Cs$_{2}$SnSe$_{3}$ (C2/m, no. 12) / HSE06 hybrid DFT / computed smallest valence-to-conduction band separation at the same k-point 2.80 eV / computed E$_{gap}$ with SO coupling 2.75 eV
GdDy$_{3}$Ni$_{4}$ (Pm, no. 6) / r2SCAN meta-GGA (remark: 4f moments left out; the magnetic order is undecided) / magnetic moment 0.94 μB per atom